{"compound": "calcium palladium zinc germanide (CaPdZnGe2)", "space_group": "I-4m2", "method": "r2SCAN meta-GGA", "unscreened plasma energy of free electrons [eV]": 5.04, "least unscreened plasma energy over polarisations [eV]": 4.93, "lowest plasmon [eV]": 14.71, "sunlight absorbed by an opaque piece [%]": 46, "daylight through a 10 nm film [%]": 35, "width of hyperbolic range [eV]": 0.00}
{"compound": "Yb-Pd-Cd compound Yb2Pd2Cd", "space_group": "P4/mbm", "method": "r2SCAN meta-GGA", "unscreened plasma energy of free electrons [eV]": 3.45, "lowest plasmon [eV]": 11.25, "plasmonic quality −ε1/ε2 at 633 nm": 0.46, "sunlight absorbed by an opaque piece [%]": 34, "daylight through a 10 nm film [%]": 33, "width of hyperbolic range [eV]": 0.00}
{"compound": "MgZrSn", "space_group": "P4/nmm", "method": "r2SCAN meta-GGA", "unscreened plasma energy of free electrons [eV]": 3.30, "least unscreened plasma energy over polarisations [eV]": 2.69, "lowest plasmon [eV]": 15.20, "sunlight absorbed by an opaque piece [%]": 47, "daylight through a 10 nm film [%]": 23, "width of hyperbolic range [eV]": 0.00}
{"compound": "Cu-Au-Zn compound Cu2Au8Zn", "space_group": "C2/m", "method": "r2SCAN meta-GGA", "unscreened plasma energy of free electrons [eV]": 7.84, "least unscreened plasma energy over polarisations [eV]": 7.64, "plasmonic quality −ε1/ε2 at 633 nm": 2.0, "sunlight absorbed by an opaque piece [%]": 21, "daylight through a 10 nm film [%]": 47, "width of hyperbolic range [eV]": 0.00}
{"compound": "La3Ni2PdSn3", "space_group": "P-62m", "method": "r2SCAN meta-GGA", "unscreened plasma energy of free electrons [eV]": 2.07, "least unscreened plasma energy over polarisations [eV]": 1.62, "lowest plasmon [eV]": 13.33, "sunlight absorbed by an opaque piece [%]": 45, "daylight through a 10 nm film [%]": 21, "width of hyperbolic range [eV]": 0.00}
{"compound": "Sr2Sn2AsP", "space_group": "P4mm", "method": "r2SCAN+rVV10", "unscreened plasma energy of free electrons [eV]": 4.08, "least unscreened plasma energy over polarisations [eV]": 1.88, "lowest plasmon [eV]": 12.59, "sunlight absorbed by an opaque piece [%]": 55, "daylight through a 10 nm film [%]": 42, "width of hyperbolic range [eV]": 0.56}
{"compound": "europium beryllium oxide (Eu3BeO5)", "space_group": "Pnma", "method": "r2SCAN meta-GGA", "unscreened plasma energy of free electrons [eV]": 0.39, "least unscreened plasma energy over polarisations [eV]": 0.24, "lowest plasmon [eV]": 13.54, "sunlight absorbed by an opaque piece [%]": 88, "daylight through a 10 nm film [%]": 92, "width of hyperbolic range [eV]": 0.00}
{"compound": "Ca-Ir-Zn-Al compound Ca2Ir2Zn3Al", "space_group": "Cm", "method": "r2SCAN meta-GGA", "unscreened plasma energy of free electrons [eV]": 3.77, "least unscreened plasma energy over polarisations [eV]": 2.52, "lowest plasmon [eV]": 13.46, "plasmonic quality −ε1/ε2 at 633 nm": 0.26, "sunlight absorbed by an opaque piece [%]": 39, "daylight through a 10 nm film [%]": 23}
{"compound": "Sn4SbAs5", "space_group": "I4/mmm", "method": "r2SCAN meta-GGA", "unscreened plasma energy of free electrons [eV]": 8.34, "least unscreened plasma energy over polarisations [eV]": 8.12, "lowest plasmon [eV]": 16.20, "plasmonic quality −ε1/ε2 at 633 nm": 0.67, "sunlight absorbed by an opaque piece [%]": 22, "daylight through a 10 nm film [%]": 10}
{"compound": "Hf-Zr-Zn compound Hf2ZrZn", "space_group": "P2/m", "method": "r2SCAN meta-GGA", "unscreened plasma energy of free electrons [eV]": 2.46, "least unscreened plasma energy over polarisations [eV]": 1.78, "lowest plasmon [eV]": 16.17, "sunlight absorbed by an opaque piece [%]": 41, "daylight through a 10 nm film [%]": 19, "width of hyperbolic range [eV]": 0.00}
{"compound": "zirconium platinum germanide (Zr2Pt2Ge)", "space_group": "P4/mbm", "method": "r2SCAN meta-GGA", "unscreened plasma energy of free electrons [eV]": 4.52, "least unscreened plasma energy over polarisations [eV]": 3.29, "lowest plasmon [eV]": 15.79, "sunlight absorbed by an opaque piece [%]": 39, "daylight through a 10 nm film [%]": 17, "width of hyperbolic range [eV]": 0.00}
{"compound": "SrZnBi2", "space_group": "I4/mmm", "method": "r2SCAN+rVV10", "unscreened plasma energy of free electrons [eV]": 4.06, "least unscreened plasma energy over polarisations [eV]": 0.71, "lowest plasmon [eV]": 12.63, "sunlight absorbed by an opaque piece [%]": 48, "daylight through a 10 nm film [%]": 30, "width of hyperbolic range [eV]": 1.12}